Simulation summary

When Cr2LiO10Te2 (space group C2/m, #12) is calculated with PBE+U, the lattice parameter along the a axis is 9.477 Å, the lattice parameter b is 6.051 Å, the lattice parameter c is 8.657 Å and the conventional unit cell angle β is 118.2 degrees.